Computed values

compound; symmetry; method; remark; harmonic average of the effective mass of holes over crystal directions [mₑ]
SnPtSe4; #74; GGA-PBEsol; doubtful: the gap is so narrow that the bands may be inverted; 0.482